formula; system; theory; remark; result
O vacancy near the interface of HfO2/SiO2 on Si(110); 0.8 Å deep in a-SiO2 from interface 1 with the top (110) surface of Si, 2-fold Si-coordinated site; hybrid DFT (HSE06); one site in one model; "net magnetic moment (spin only) in charge state 0 0.00 μ_B; nearest Si–Si spacing across the vacancy for q = 0 2.51 angstrom"
O vacancy with added H near the interface of amorphous SiO2 on β-Ga2O3(-201); 1.0 Å into β-Ga2O3 from interface 1; hybrid DFT (HSE06); one site in one model; "net magnetic moment (spin only) in charge state 0 1 μ_B; shortest bond length of the H atom, to Ga, charge state 0 1.662 angstrom; partial charge of the hydrogen atom from intrinsic atomic orbitals, charge state 0 -0.17 e; peak single-atom spin from Hirshfeld population analysis, on Ga, in the 0 charge state 0.52 μ_B"
missing O atom with N added, near the boundary of amorphous Al2O3 on amorphous InGaZnO4; 5.1 Å into the a-Al2O3 from interface 2; hybrid DFT (HSE06); "one site in one model; the defect moves or rebonds away from this site"; "net magnetic moment (spin only) in charge state +5 0.00 μ_B; shortest bond length of the N atom, to O, charge state +5 1.169 angstrom; partial charge of the nitrogen atom from intrinsic atomic orbitals, charge state +5 0.35 e"
Si on C's site near the interface of nitrided SiO2 on the polar faces of 4H-SiC; 3.1 Å into the 4H-SiC from interface 2, the C face, (000-1), of 4H-SiC against nitrided SiO2, at a site bonded to 4 Si; hybrid DFT (HSE06); one site in one model; "net magnetic moment (spin only) in charge state -2 0.00 μ_B; shortest bond length of the Si atom, to C, charge state -2 2.124 angstrom; partial charge of the silicon atom from intrinsic atomic orbitals, charge state -2 0.24 e"
Si dangling bond (backed by two O and one Si) with added SH near the interface of SiO2 on Si0.75Ge0.25(110) strained to Si; 1.4 Å into the a-SiO2 from interface 1; hybrid DFT (HSE06); "one site in one model; its depth differs with its charge"; net magnetic moment (spin only) in charge state 0 0.00 μ_B
interstitial O near the interface of SiO2 on Si(111); 0.4 Å into the Si from interface 2, bonded to 2 Si at charge 0; hybrid DFT (HSE06); one site in one model; "net magnetic moment (spin only) in charge state 0 0.00 μ_B; shortest bond length of the O atom, to Si, charge state 0 1.619 angstrom; partial charge of the oxygen atom from intrinsic atomic orbitals, charge state 0 -0.90 e"
silicon substituting for hafnium near the interface of amorphous HfO2 on amorphous SiO2; within a-HfO2, 0.3 Å beyond interface 2, first shell of 7 O; hybrid DFT (HSE06); one site in one model; "net magnetic moment (spin only) in charge state 0 0.00 μ_B; shortest bond length of the Si atom, to O, charge state 0 1.586 angstrom; partial charge of the silicon atom from intrinsic atomic orbitals, charge state 0 1.76 e"
(V_N + 2H) defect near the interface of Si3N4 with the Si(001) substrate; 2.1 Å into the a-Si3N4 from interface 1; hybrid DFT (HSE06); "one site in one model; the defect moves or rebonds away from this site"; net magnetic moment (spin only) in charge state +3 0.00 μ_B
one HF molecule on free-standing 1L 1H-MoS2 with a closest-spaced pair of S vacancies, one in the upper and one in the lower face; dissociatively chemisorbed; RPBE-D3(0) on r2SCAN+rVV10 geometries; one such state, which may not be the lowest; total spin magnetic moment 2 μ_B
Ga_As defect near the Al2O3/In0.5Ga0.5As(001) interface with cation termination; interface 2: lower cation-terminated In0.5Ga0.5As(001) against Al2O3, depth in In0.5Ga0.5As: 4.7 Å, nearest neighbors of site: 2 Ga + 2 In; hybrid DFT (HSE06); one site in one model; "net magnetic moment (spin only) in charge state 0 0.00 μ_B; shortest interatomic distance from the Ga atom to a bonded neighbor, Ga, charge state 0 2.439 angstrom; partial charge of the gallium atom from intrinsic atomic orbitals, charge state 0 -0.16 e"
Si on Ga's site with added H near the interface of Si3N4 on the polar faces of Al0.25Ga0.75N; in Al0.25Ga0.75N, 3.2 Å from the metal-polar Al0.25Ga0.75N(0001)/Si3N4 interface (no. 1); hybrid DFT (HSE06); one site in one model; net magnetic moment (spin only) in charge state 0 0.00 μ_B
O vacancy with added N near the interface of amorphous Al2O3 on β-Ga2O3(-201); 0.7 Å into the a-Al2O3 from interface 2; hybrid DFT (HSE06); "one site in one model; the defect moves or rebonds away from this site"; "net magnetic moment (spin only) in charge state +3 0.00 μ_B; shortest bond length of the N atom, to O, charge state +3 1.420 angstrom; partial charge of the nitrogen atom from intrinsic atomic orbitals, charge state +3 -0.18 e"